{"formula": "trigonal lithium niobate", "case": "Zr substitutional on Nb, 1 of 8 replaced", "xc": "PBEsol", "a [angstrom]": 5.152, "unit cell dimension c [angstrom]": 13.90, "⟨dNN⟩ (dopant site, 6-fold coordination) [angstrom]": 2.082, "atomic volume change ΔΩ/Ω0 [%]": 1.223}
{"formula": "scandium aluminate (11-20) surface", "sg": "R3c, #161", "case": "film thickness 10.2 Å", "xc": "PBE", "E_vac − E_VBM [eV]": 6.68}